Compound  Symmetry  Theory  Result  expt.
Mg₂HgCdSe₄  I4̄2m, #121  r²SCAN+rVV10 shifted to the HSE06 gap  n(0) 2.39; high-frequency dielectric constant 5.73; RI at 589 nm 2.71; long-wavelength birefringence 0.006; double refraction for 589 nm light 0.035; optical absorption edge at 1 μm⁻¹ (direct transitions only) 2.01 eV  -
cubic rubidium tetrahydroborate  F4̄3m, #216  r²SCAN shifted to the HSE06 gap  n(0) 1.50; high-frequency dielectric constant 2.26; RI at 589 nm 1.52; Abbe's number 51; optical absorption edge at 1 μm⁻¹ (direct transitions only) 7.45 eV; calculated absorption onset relative to the band gap 0.11 eV  -
Rb₂Eu₂SbAs  P4mm, #99  r²SCAN+rVV10 shifted to the HSE06 gap  n(0) 2.51; high-frequency dielectric constant 6.30; RI at 589 nm 2.19; long-wavelength birefringence 0.178; double refraction for 589 nm light 0.251; optical absorption edge at 1 μm⁻¹ (direct transitions only) 1.53 eV  -
HgIn₄I₂Br₂  C2/m, #12  r²SCAN+rVV10 shifted to the HSE06 gap  n(0) 3.29; high-frequency dielectric constant 10.8; RI at 589 nm 3.29; long-wavelength birefringence 0.758; double refraction for 589 nm light 0.658; optical absorption edge at 1 μm⁻¹ (direct transitions only) 1.01 eV  -
CaMnO2  P4/mmm  r²SCAN+U shifted to the HSE06 gap  n(0) 1.96; high-frequency dielectric constant 3.86; RI at 589 nm 2.01; long-wavelength birefringence 0.006; double refraction for 589 nm light 0.007; Abbe's number 30  -
SrAu₂SiTe₄  I222, #23  r²SCAN shifted to the HSE06 gap with spin–orbit coupling  n(0) 3.09; high-frequency dielectric constant 9.57; RI at 589 nm 3.75; long-wavelength birefringence 0.423; double refraction for 589 nm light 0.826; optical absorption edge at 1 μm⁻¹ (direct transitions only) 1.55 eV  -
KAcPtO3  C2/m  r²SCAN shifted to the HSE06 gap  n(0) 2.14; high-frequency dielectric constant 4.58; RI at 589 nm 2.22; long-wavelength birefringence 0.188; double refraction for 589 nm light 0.239; optical absorption edge at 1 μm⁻¹ (direct transitions only) 3.48 eV  -
δ-germanium(IV) sulfide  I4₁/acd, #142  r²SCAN+rVV10 shifted to the HSE06 gap  n(0) 2.32; high-frequency dielectric constant 5.36; RI at 589 nm 2.42; long-wavelength birefringence 0.028; double refraction for 589 nm light 0.030; Abbe's number 17  GeS2 (amorphous): refractive index 2.2 (at 589 nm)
CsEuAsS₃  P2₁/c, #14  r²SCAN+rVV10 shifted to the HSE06 gap  n(0) 2.25; high-frequency dielectric constant 5.05; RI at 589 nm 2.68; long-wavelength birefringence 0.057; double refraction for 589 nm light 0.411; optical absorption edge at 1 μm⁻¹ (direct transitions only) 2.10 eV  -
Mn₂TiS₆  C2/m, #12  r²SCAN+rVV10 shifted to the HSE06 gap  n(0) 3.68; high-frequency dielectric constant 13.5; RI at 589 nm 3.98; long-wavelength birefringence 1.110; double refraction for 589 nm light 0.952; optical absorption edge at 1 μm⁻¹ (direct transitions only) 0.95 eV  -
Ce2Zr2O7  Fd-3m  r²SCAN+U shifted to the HSE06 gap  n(0) 2.02; high-frequency dielectric constant 4.08; RI at 589 nm 2.06; Abbe's number 35; optical absorption edge at 1 μm⁻¹ (direct transitions only) 3.37 eV; calculated absorption onset relative to the band gap 0.06 eV  -
RbNp(AsO₄)₂  R3̄, #148  r²SCAN shifted to the HSE06 gap  n(0) 1.75; high-frequency dielectric constant 3.07; RI at 589 nm 1.79; long-wavelength birefringence 0.047; double refraction for 589 nm light 0.049; Abbe's number 28  -
Cs₂Tm₂HfS₆  C2/m, #12  r²SCAN+rVV10 shifted to the HSE06 gap  n(0) 2.21; high-frequency dielectric constant 4.87; RI at 589 nm 2.32; long-wavelength birefringence 0.115; double refraction for 589 nm light 0.154; Abbe's number 13  -
NiTeO₄  Imma, #74  r²SCAN+U+rVV10 shifted to the HSE06 gap  n(0) 1.91; high-frequency dielectric constant 3.63; RI at 589 nm 1.96; long-wavelength birefringence 0.171; double refraction for 589 nm light 0.194; optical absorption edge at 1 μm⁻¹ (direct transitions only) 3.33 eV  -
gallium(II) sulfide  R3m, #160  r²SCAN+rVV10 shifted to the HSE06 gap  n(0) 2.49; high-frequency dielectric constant 6.20; RI at 589 nm 2.63; long-wavelength birefringence 0.047; double refraction for 589 nm light 0.020; optical absorption edge at 1 μm⁻¹ (direct transitions only) 2.92 eV  GaS (P63/mmc): refractive index 2.715 (at 633 nm); GaS (hexagonal, P63/mmc): electronic permittivity 6.7 (in the basal plane)
RbTc₂F₁₁  Ibam, #72  r²SCAN shifted to the HSE06 gap  n(0) 1.58; high-frequency dielectric constant 2.50; RI at 589 nm 1.65; long-wavelength birefringence 0.033; double refraction for 589 nm light 0.107; optical absorption edge at 1 μm⁻¹ (direct transitions only) 2.34 eV  -
tetracalcium aluminoferrite  Pnma, #62  r²SCAN+U shifted to the HSE06 gap  n(0) 1.89; high-frequency dielectric constant 3.59; RI at 589 nm 1.94; long-wavelength birefringence 0.111; double refraction for 589 nm light 0.129; Abbe's number 27  Ca2FeAlO5 (brownmillerite, Ima2): refractive index 2.01
In₃PaF₈  Pm3̄m, #221  r²SCAN shifted to the HSE06 gap  n(0) 1.93; high-frequency dielectric constant 3.73; RI at 589 nm 2.07; Abbe's number 7.2; optical absorption edge at 1 μm⁻¹ (direct transitions only) 3.08 eV; calculated absorption onset relative to the band gap 0.16 eV  -
Pa₂N₃H  C2/m, #12  r²SCAN shifted to the HSE06 gap  n(0) 2.95; high-frequency dielectric constant 8.71; RI at 589 nm 3.23; long-wavelength birefringence 0.036; double refraction for 589 nm light 0.057; optical absorption edge at 1 μm⁻¹ (direct transitions only) 2.77 eV  -
C9H9N5O  P-1  r²SCAN+rVV10 shifted to the HSE06 gap  n(0) 1.95; high-frequency dielectric constant 3.81; RI at 589 nm 2.15; long-wavelength birefringence 0.815; double refraction for 589 nm light 1.137; optical absorption edge at 1 μm⁻¹ (direct transitions only) 2.56 eV  -
Rb₂As₂P  Fmmm, #69  r²SCAN+rVV10 shifted to the HSE06 gap  n(0) 2.63; high-frequency dielectric constant 6.89; RI at 589 nm 2.17; long-wavelength birefringence 0.832; double refraction for 589 nm light 0.592; optical absorption edge at 1 μm⁻¹ (direct transitions only) 1.41 eV  -
molybdenum(V) oxide  Pmmn, #59  r²SCAN+U+rVV10 shifted to the HSE06 gap  n(0) 2.45; high-frequency dielectric constant 6.00; RI at 589 nm 2.75; long-wavelength birefringence 0.179; double refraction for 589 nm light 0.449; optical absorption edge at 1 μm⁻¹ (direct transitions only) 1.86 eV  -
fingerite (Cu₁₁V₆O₂₆)  -  r²SCAN shifted to the HSE06 gap  n(0) 2.26; high-frequency dielectric constant 5.11; RI at 589 nm 2.38; long-wavelength birefringence 0.144; double refraction for 589 nm light 0.151; Abbe's number 12  -
Li₂LaGdF₈  I4̄, #82  r²SCAN shifted to the HSE06 gap  n(0) 1.48; high-frequency dielectric constant 2.18; RI at 589 nm 1.48; long-wavelength birefringence 0.016; double refraction for 589 nm light 0.017; Abbe's number 120  -
Na2Mo2O7  P-1  r²SCAN shifted to the HSE06 gap  n(0) 1.80; high-frequency dielectric constant 3.24; RI at 589 nm 1.84; long-wavelength birefringence 0.100; double refraction for 589 nm light 0.107; Abbe's number 28  -
TlH₂F₃  C2/c, #15  r²SCAN shifted to the HSE06 gap  n(0) 1.65; high-frequency dielectric constant 2.72; RI at 589 nm 1.68; long-wavelength birefringence 0.032; double refraction for 589 nm light 0.030; Abbe's number 36  -
K₃Er₂ScSe₆  C2/m, #12  r²SCAN+rVV10 shifted to the HSE06 gap  n(0) 2.31; high-frequency dielectric constant 5.35; RI at 589 nm 2.47; long-wavelength birefringence 0.138; double refraction for 589 nm light 0.197; Abbe's number 10  -
12R-Ba₄CeMn₃O₁₂  -  r²SCAN+U shifted to the HSE06 gap  n(0) 2.20; high-frequency dielectric constant 4.83; RI at 589 nm 2.28; long-wavelength birefringence 0.090; double refraction for 589 nm light 0.108; Abbe's number 19  -
SrCuCo2F8  Cmmm  r²SCAN+U shifted to the HSE06 gap  n(0) 1.51; high-frequency dielectric constant 2.28; RI at 589 nm 1.53; long-wavelength birefringence 0.071; double refraction for 589 nm light 0.086; Abbe's number 43  -
CsAcMnSe₃  Cmcm, #63  r²SCAN+rVV10 shifted to the HSE06 gap  n(0) 2.16; high-frequency dielectric constant 4.66; RI at 589 nm 2.27; long-wavelength birefringence 0.136; double refraction for 589 nm light 0.176; Abbe's number 14  -
Ag3SeF  P21/c  r²SCAN shifted to the HSE06 gap  n(0) 3.10; high-frequency dielectric constant 9.60; RI at 589 nm 3.28; long-wavelength birefringence 0.798; double refraction for 589 nm light 1.109; optical absorption edge at 1 μm⁻¹ (direct transitions only) 0.72 eV  -
Ba3SbBO3  P63/mmc  r²SCAN+rVV10 shifted to the HSE06 gap  n(0) 2.27; high-frequency dielectric constant 5.17; RI at 589 nm 2.54; long-wavelength birefringence 0.054; double refraction for 589 nm light 0.074; optical absorption edge at 1 μm⁻¹ (direct transitions only) 2.50 eV  -